crystal & case & method & ¹³C isotropic hyperfine parameter a_iso [MHz] & axial component b of the carbon-13 hyperfine tensor (A∥ = a + 2b) [MHz] & ∫(ρ↑ − ρ↓) dV over the atom's Voronoi cell [electrons] \\
\hline
4H-silicon carbide & interstitial carbon (C_i), 4H polytype, charge -1, spin 1/2, about Cs symmetry, nucleus: C with 4 Si at 1.86 to 1.89 Å, 2.79 Å from the atom with the most spin, mean of 2 alike & PBEsol on HSE06 geometries & 13.9 & 2.50 & 0.025 \\